[r²SCAN] AlBSb2 (R3m), +2.25% biaxial strain in the (10-10) plane: volume = 25 Å³/atom
[WC] Cs2MnF2Cl4 (I4/mmm): net magnetic moment = 0.3 μB/atom
[HSE] Ba2FeCu3Ga10 (Cm), P = 2.5 GPa: density of states within about 0.4 eV of the Fermi level = 0.260 states/eV per atom
[r²SCAN] AgAuIn4 (Amm2): formation energy = -0.1 eV/atom
[r2SCAN+D3(BJ)] C7H7IO4 (P-1): volume = 11 Å³/atom
[EAM (force field)] Co3PtPdNi7 (Fmmm) (remark: without LO-TO splitting): highest zone-center phonon frequency = 311 cm-1
[r²SCAN] RbLaS2 (R-3m): hole mass (harmonic mean over directions) = 0.832 m_e, shear modulus (Hill average) = 23.46 GPa, Young's modulus (Hill average) = 58.93 GPa, elastic constant C11 = 80.61 GPa, elastic constant C12 = 24.98 GPa
[LDA] Y2Fe2CGe2 (C2/m): density of states within about 0.2 eV of the Fermi level = 0.531 states/eV per atom
[GGA-PBEsol] Ti15Ru (Pm-3m): formation energy = 0.0 eV/atom
[r2SCAN+D3(BJ)] Lu2Br5 (P2_1/m), +3% strain along the [010] axis, no transverse cell relaxation: calculated band gap = 0.0 eV
[LDA] Cd2In3MnS8 (R-3m), fixed Mg2In3MnS8 cell: density of states within about 0.4 eV of the Fermi level = 0.294 states/eV per atom, spin polarisation near the Fermi level = -70.55 %, largest spin moment on one atom = 2.011 μB
[PET-OMat-S (machine-learned potential)] LuFeSi (Pnma): formation energy = -0.6 eV/atom
[r²SCAN] FeRh4ZnIn2 (P4/mmm): net magnetic moment = 0.6 μB/atom
[GGA-PBEsol] IrAsS (Pmn2_1): calculated smallest direct gap = 1.438 eV
[TASK] Sn3Si3N8 (Pm): median energy of the optical transitions = 9.612 eV
[rVV10] CH7Al3O (P-1), on the lattice of CH7Ga3O: mean electron effective mass = 1.49 m_e